formula; symmetry; case; functional; separation between the zinc atom and each of its 4 nearest boron atoms [angstrom]; force constant k of the Zn–B stretch (4 nearest B atoms) [eV/Å²]; separation between the zinc atom and each of its 6 nearest arsenic atoms [angstrom]; force constant k of the Zn–As stretch (6 nearest As atoms) [eV/Å²]
cubic BAs; F-43m; point defect Zn(i), charge +2; DFT-PBEsol; 2.14; 5.0; 2.51; 5.0